At the AM05 level, Zr₂WTi₂C₅ in R3m, rhombohedral (uniaxially strained by -1% along [0001]) shows a N(E) within ~0.2 eV of E_F of 0.276 states/eV per atom.